Calculated properties

At the rev-vdW-DF2 level, the reaction CH3OH* → CH2OH* + H* on Ru(0001) precovered with 5.9 CH3 per nm² (1.02 nm² cell) (remark: this method missed its lab check on clean surfaces' barriers; any barrier to entering the layer is left out) shows a TS energy vs. gas-phase reactant of 0.24 eV.

According to rev-vdW-DF2, the reaction Rh(C2H4)2(acac)* → Rh(C2H4)2* + acac* on Rh(211) precovered with 5.6 Al per nm² (1.78 nm² cell, acac: acetylacetonate) (remark: this method missed its lab check on clean surfaces' barriers) has a TS energy vs. gas-phase reactant of -2.60 eV.

At the rev-vdW-DF2 level, the dissociation of adsorbed Zn(C₂H₅)₂ into adsorbed Zn(C₂H₅) and adsorbed C₂H₅ on Mo(110) bearing 2.3 acetylacetonate ligands per nm² (1.75 nm² cell, acac: acetylacetonate) (remark: this method missed its lab check on clean surfaces' barriers; the layer has a lower arrangement that the search missed) shows a TS energy vs. gas-phase reactant of -0.94 eV.

According to RPBE//rev-vdW-DF2, the reaction Ir(MeCp)(cod)* → Ir(cyclo[C(CH2)CHCHCHCH])(cod)* + H* on Ir(111) precovered with 3.7 NH per nm² (1.61 nm² cell, cod: 1,5-cyclooctadiene) (remark: the layer has a lower arrangement that the search missed; the search may have missed a lower arrangement of the layer; any barrier to entering the layer is left out) has a TS energy vs. gas-phase reactant of 1.98 eV.